Simulation summary

PtBa2O3 (Immm), (110) surface plane, terminated by a half-occupied layer of O over Ba2PtO2, from the bulk band edges | DFT-r2SCAN | EA: 3.25 eV
half-Heusler PtErSb, (110) surface plane, terminated by PtErSb over PtErSb, from the bulk band edges | DFT-r2SCAN (remark: 4f levels left out) | EA: 3.44 eV
In4Ir4Sr3 (I-43m), (211) surface plane, terminated by Sr (out of SrIrIn) over In | DFT-r2SCAN | work function: 2.88 eV
CuDyAs2 (P4/nmm), (100) surface plane, terminated by CuDyAs2 over CuDyAs2 | DFT-r2SCAN | γ_surf: 1.23 J/m²